DFT results

dehydrated surface of amorphous SiO2 bearing strained, exposed Si centers and 1.4 free OH groups per square nanometer, reaction Hf(NMe2)4 → HfC4H12N2* + C2H6N* + C2H6N* (Hf(NMe2)4 = tetrakis(dimethylamido)hafnium) at a full inhibitor layer of butanethiol (bound by BuSH → C4H9S* + H*; 0.7 per nm²), 1.45 nm² cell, gas at 10 Pa / transition-state theory on ωB97M-V//r2SCAN+rVV10 (remark: not checked against measurements; an unconfirmed saddle; one patch of a glass that a learned potential made; the slab has a lower form; with estimated vibrations) / log10 of the rate constant from the adsorbed state in s⁻¹ at 250 °C 4.3
isolated slab with 5 metal-atom layers built from bulk Fm-3m HfO2 in the (110) orientation, bare, held to its symmetry / one-shot HSE06 on r2SCAN+rVV10 orbitals and geometries (remark: not checked against measurements; keeps its phase only while its symmetry is held; the k-mesh can miss a band edge) / electron affinity (EA) based on the bulk conduction band edge, averaged over the top and bottom surfaces 0.85 eV
bare Mo(110) surface, N atom (in NH; bonded to H, and to 3 Mo of the surface) of the adsorbed product of the step NH2* → NH* + H* (earlier: NH2 is adsorbed alone), coverage 0.89 per nm² / PBEsol ΔSCF on r2SCAN+rVV10 geometries (remark: not checked against measurements; the product may have lower forms) / XPS chemical shift of N 1s vs. N bonded to 3 H in NH3(g) (adsorbate-free surface work function added) -3.30 eV
diamond cubic Si, Sc_Si, charge -1 / r2SCAN + T-matrix (remark: not checked against measurements; its structure depends on the supercell's size) / resonant frequency of phonon–defect scattering 2.3 THz
Ru in P63/mmc, Cl–vacancy complex, vacancies in equilibrium, under 1 bar each of HCl and H2, if no compound forms / RPBE on rescaled r2SCAN geometries (remark: not checked against measurements) / log10 of the chlorine solubility (atoms per host atom) at 100 °C -68.8 / log10 of the chlorine solubility (atoms per host atom) at 400 °C -40.2 / log10 of the chlorine solubility (atoms per host atom) at 800 °C -26.8
β-Si3N4(0001) bearing 6.0 NH2 groups and 6.0 NH groups per nm², reaction N-SiCl3* + H → N-SiCl2* + HCl (ligand's removal by a hydrogen atom; following N-H* + SiCl4 → N-SiCl3* + HCl; the grafted Si is bonded to one NH of the surface), 1.50 nm² cell / RPBE//r2SCAN+rVV10 (remark: not checked against measurements) / ΔE_ads before reaction (negative if bound) 0.11 eV / reaction energy with both reactants and products at infinite separation -0.22 eV / reaction energy ΔE, separated reactants → adsorbed products (before desorption) -0.17 eV / energy cost of desorbing the gaseous product from the surface -0.05 eV
amorphous InGaZnO4 with a low mass density of 4.75 g cm⁻³, O atom (neighbours Ga at 1.88 Å (which has 3 O), Zn at 2.08 Å (4 O), In at 2.18 Å (5 O), In at 2.48 Å (6 O); 2.57 Å from the defect) at an O vacancy holding one H (charge +1; as H on metal; the missing O was bonded to 2 Ga and 1 Zn; nearest metals Ga at 1.7 Å, Ga at 1.9 Å, Zn at 2.3 Å, Ga at 3.6 Å and In at 3.8 Å) / r2SCAN ΔSCF (remark: not checked against measurements; a learned potential made the glass; without the cell's charged background, about 0.2 eV higher per unit of positive charge) / O 1s chemical shift in binding energy, referenced to the average of all O sites in the defect-free film 0.56 eV
elementary step RhCl(CO)2* + Al* → Rh(CO)2* + AlCl* on Rh(211) / optB88-vdW//rev-vdW-DF2 (remark: the same calculation in rev-vdW-DF2 missed its lab check; a lower path, on which other bonds change too, may exist) / activation energy relative to the separately adsorbed reactants 0.19 eV
Σ7 (111) twist grain boundary in fluorite CoSi2 / r2SCAN + Landauer transport (remark: this method missed its lab check on pure metals' clean boundaries) / area-specific resistance 1.96 fΩ m² / average reflection probability R 61.9 % / areal Landauer conductance 0.3149 ×10¹⁵ S/m²
aqueous-phase Si–N bond breaking by HCl in silicon nitride modeled by the Si(NHSiH3)3-NH2 cluster, 3 further explicit waters, etchant at 1 mol/L, its parts already together, an alternative to the lowest path found, direct path with no adduct / r2SCAN-D4/SMD//B3LYP-D4 (remark: this method missed its lab check; ωB97M-V's Si-N barriers are far below those from measured etch rates) / Δ‡G at 25 °C (greatest increase from the reactants or any preceding local minimum) 66.0 kJ/mol
bare W(110), HfCl4 adsorbed on a full inhibitor layer of pyridine (bound by pyridine → C5H4N* + ½ H2; 4.7 per nm²), less one molecule per cell,, 1.48 nm² cell / rev-vdW-DF2//r2SCAN+rVV10 (remark: not checked against measurements; the inhibitors move aside, over an unknown barrier) / molecular ΔE_ads (negative for binding) -2.39 eV
transition state of the gas-phase silylation Si(CH3)3(N(CH3)2) + Si2H6 → CH3Si(CH3)2SiH3 + SiH3N(CH3)2, singlet path / ωB97X-D3(BJ) / breaking Si–N bond length 2.12 angstrom / Mayer bond order (MBO) of the Si–N bond being broken 0.48 / breaking Si–Si bond length 2.97 angstrom / breaking Si···Si Mayer bond order 0.18 / forming Si–Si bond length 2.53 angstrom / Mayer bond order for the newly forming silicon–silicon bond 0.76
gas-phase reaction MoOCl4 + Si(OH)2(OSiH3)2 → Mo(OSi(OH)(OSiH3)2)(OH)Cl4, second reactant: a molecular model of a geminal silanol; surface modeled: silica / ωB97X-D3(BJ) / reaction entropy change ΔS at 298 K and a pressure of 1 bar -189.6 J/(mol K) / ΔZPE of reaction 4.6 kJ/mol
Si2* → 2 Si* on Al/Ni-terminated NiAl(110) / harmonic transition-state theory on RPBE//rev-vdW-DF2 (remark: the saddle has no imaginary mode on a rigid slab) / log10 of the forward rate coefficient in s⁻¹ at 200 °C 9.0 / log10 of the forward rate coefficient in s⁻¹ at 300 °C 9.7 / log10 of the forward rate coefficient in s⁻¹ at 400 °C 10.2 / log10 of the reverse rate constant in s⁻¹ at 300 °C, per site at unit coverages 13.1
a single Ir adatom at a B step (with a triangular microfacet), with Ag in every second site of its edge, of Ir(111) / transition-state theory on PBEsol with r2SCAN+rVV10's prefactor (remark: the same calculation in r2SCAN+rVV10 missed its lab check on barriers; the adatom is metastable, as it's lower once it enters or rearranges the surface; the added element's arrangement is assumed) / terrace hopping rate per path at 25 °C 18000 s⁻¹ / terrace hopping rate per path at 100 °C 790000 s⁻¹ / terrace hopping rate per path at 250 °C 5.8e+07 s⁻¹ / terrace hopping rate per path at 400 °C 6.2e+08 s⁻¹
LaIr2As2 in P4/nmm / DFT-r2SCAN / a-axis lattice constant 4.319 angstrom / lattice parameter c 10.016 angstrom
reactant-side complex (gas-phase protolysis, TaI5 + N2H4 → Ta(NH2NH)I4 + HI), singlet / ωB97X-D3(BJ) / r(Ta–I) of the scissile bond 2.70 angstrom / Mayer bond order (MBO) of the Ta–I bond cleaved during the reaction 1.09 / r(H–N) of the scissile bond 1.01 angstrom / Mayer bond order (MBO) of the H–N bond cleaved during the reaction 0.92 / r(Ta–N) for the bond made in the reaction 2.26 angstrom / Ta-N MBO (bond formed on reaction) 0.95
Ca-Ti co-doped wurtzite AlN with 8.33% Ca and 8.33% Ti on the cation sites, stress-free, one quasi-random Al40Ca4Ti4N48 cell, lowest unconstrained path found for polarization reversal in 48 formula units / HSE06 on r2SCAN+rVV10 geometries (remark: not checked against measurements) / ferroelectric switching barrier 76.9 meV per formula unit
V_O in a-In-Ga-Zn-O (In:Ga:Zn = 1:2:1), Fermi level at the conduction band minimum, against ½O2 / HISS (remark: a learned potential made the glass; not checked against measurements) / standard deviation over samples of the formation energy at the most stable site, charge +2 0.31 eV / standard deviation over samples of the formation energy at the most stable site, charge 0 0.21 eV
ferroelectric orthorhombic ZrO2, C_O, on the 4a site with 3 Zr + 1 O neighbours at a mean 2.23 Å / DFT-HSE06 / shortest C–O bond length, q = 0 1.52 angstrom / Δr(C) from the lattice site, q = 0 0.60 angstrom / shortest C–Zr bond length, q = -2 2.08 angstrom / Δr(C) from the lattice site, q = -2 0.48 angstrom
B2 RuAl, Ir_Ru / DFT-PBEsol (remark: not checked against measurements) / triply degenerate eigenvalue of the elastic dipole tensor (> 0 for dilatation of the crystal) 0.2 eV
NH3 on fluorinated α-Al2O3(0001) with 15.3 bridging F/nm², coverage 0.73 per nm², intact / r2SCAN+rVV10 / deformation energy of the substrate 0.06 eV / E_def(adsorbate) 0.00 eV / interaction energy of the deformed adsorbate and surface -0.25 eV / non-local van der Waals contribution to the adsorption energy -0.09 eV / ΔZPE_ads 0.04 eV / highest harmonic vibrational frequency of the adsorbate 3589 cm^-1